With transition-state theory on ωB97M-V//r²SCAN+rVV10, we obtain for the reaction Mo(CO)6 → Mo(CO)5* + CO at a full inhibitor layer of butyltrihydroxysilane (bound by Si(nBu)(OH)3 + H* → SiC4H11O2* + H2O; 2.8 per nm²), less one molecule per cell, on amorphous SiO2 with 4.1 OH/nm² (1.45 nm² cell, gas at 10 Pa) (remark: not checked against measurements; an unconfirmed saddle; one patch of a glass that a learned potential made; the separated products may be too high; the slab has a lower form; with estimated vibrations) a log10 of the net turnover frequency in s⁻¹ at 150 °C, neglecting competing reactions of -6.9, a log10 of the net turnover frequency in s⁻¹ at 250 °C, neglecting competing reactions of -5.7 and a log10 of the net turnover frequency in s⁻¹ at 350 °C, neglecting competing reactions of -4.9.
Calculations on the reaction [C11H19O2]* + Mo(CO)6 → [C11H19O2]Mo(CO)5* + CO at a full inhibitor layer of 2,2,6,6-tetramethyl-3,5-heptanedione (enol) (bound by Hthd + NH2* → C11H19O2* + NH3; 1.7 per nm²) on amorphous Si3N4, surface groups: 4.3 NH2/nm² + 4.3 NH/nm² (1.16 nm² cell, gas at 10 Pa) with transition-state theory on ωB97M-V//r²SCAN+rVV10 (remark: not checked against measurements; its edge-sharing tetrahedra may be unusually reactive; one patch of a glass that a learned potential made; the slab has a lower form; with estimated vibrations) yield a log10 of the net turnover frequency in s⁻¹ at 150 °C, neglecting competing reactions of -18.8, a log10 of the net turnover frequency in s⁻¹ at 250 °C, neglecting competing reactions of -15.2 and a log10 of the net turnover frequency in s⁻¹ at 350 °C, neglecting competing reactions of -12.8.
With transition-state theory on optB88-vdW//r²SCAN+rVV10, we obtain for the reaction [C5H9O2]* + HfCp(NMe2)3 → NMe2* + [C5H9O2]Hf(C5H5)(NMe2)2* (HfCp(NMe2)3 = (cyclopentadienyl)tris(dimethylamido)hafnium) at a full inhibitor layer of pivalic acid (bound by tBuCOOH + OH* → C5H9O2* + H2O; 3.3 per nm²) on amorphous HfO2 with 6.7 OH/nm² (1.19 nm² cell, gas at 10 Pa) (remark: not checked against measurements; from a constrained structure, not a true saddle; one patch of a glass that a learned potential made; the final products' energy is unknown; with estimated vibrations) a log10 of the net turnover frequency in s⁻¹ at 150 °C, neglecting competing reactions of -32.0, a log10 of the net turnover frequency in s⁻¹ at 250 °C, neglecting competing reactions of -27.2 and a log10 of the net turnover frequency in s⁻¹ at 350 °C, neglecting competing reactions of -24.0.
With transition-state theory on HSE06-D3(BJ)//r²SCAN+rVV10, we obtain for the reaction O-H* + WF6 → O-WF5* + HF on amorphous Al2O3 with 7.2 OH per nm² (1.11 nm² cell, gas at 10 Pa) (remark: r2SCAN+rVV10 missed its lab check on sticking probabilities; a higher saddle may lie on the way; includes a surface proton's move; one patch of a glass that a learned potential made; other bonds change too; the slab has a lower form) a log10 of the net turnover frequency in s⁻¹ at 150 °C, neglecting competing reactions of 0.6, a log10 of the net turnover frequency in s⁻¹ at 250 °C, neglecting competing reactions of 3.1, a log10 of the net turnover frequency in s⁻¹ at 350 °C, neglecting competing reactions of 3.9 and a log10 of the net turnover frequency in s⁻¹ at 450 °C, neglecting competing reactions of 3.5.
With transition-state theory on rev-vdW-DF2//r²SCAN+rVV10, we obtain for the reaction Zr(NMe2)4 → C8H23N4Zr* + H* (by C-H scission; Zr(NMe2)4 = tetrakis(dimethylamido)zirconium) at a full inhibitor layer of acetic acid (bound by AcOH → C2H3O2* + ½ H2; 7.4 per nm²), less one molecule per cell, on bare W(110) (1.48 nm² cell, gas at 10 Pa) (remark: not checked against measurements; a product has no bond to the surface, and might desorb; an unconfirmed saddle; assumes that the H is carried off; with estimated vibrations) a log10 of the net turnover frequency in s⁻¹ at 150 °C, neglecting competing reactions of -26.0, a log10 of the net turnover frequency in s⁻¹ at 250 °C, neglecting competing reactions of -22.4 and a log10 of the net turnover frequency in s⁻¹ at 350 °C, neglecting competing reactions of -20.0.
With transition-state theory on r²SCAN+rVV10, we obtain for the reaction Ru(dmbd)(CO)3 → C9H9O3Ru* + H* (by C-H scission; Ru(dmbd)(CO)3 = tricarbonyl(2,3-dimethylbutadiene)ruthenium) at a full inhibitor layer of pyridine (bound by pyridine → pyridine*; 2.5 per nm²) on clean Ru(0001) surface (1.57 nm² cell, gas at 10 Pa) (remark: not checked against measurements; assumes that the H is carried off; with estimated vibrations) a log10 of the net turnover frequency in s⁻¹ at 150 °C, neglecting competing reactions of -16.3, a log10 of the net turnover frequency in s⁻¹ at 250 °C, neglecting competing reactions of -13.8 and a log10 of the net turnover frequency in s⁻¹ at 350 °C, neglecting competing reactions of -12.0.
With transition-state theory on rev-vdW-DF2//r²SCAN+rVV10, we obtain for the reaction Zr(NMe2)4 → C8H23N4Zr* + H* (by C-H scission, with the H going to the surface's N; Zr(NMe2)4 = tetrakis(dimethylamido)zirconium) on clean TiN(100) (1.16 nm² cell, gas at 10 Pa) (remark: this method missed its lab check on sticking probabilities; the product can fall back, so it assumes a further step that takes 1 s; with estimated vibrations) a log10 of the net turnover frequency in s⁻¹ at 150 °C, neglecting competing reactions of -14.3, a log10 of the net turnover frequency in s⁻¹ at 250 °C, neglecting competing reactions of -11.8, a log10 of the net turnover frequency in s⁻¹ at 350 °C, neglecting competing reactions of -10.2 and a log10 of the net turnover frequency in s⁻¹ at 450 °C, neglecting competing reactions of -10.9.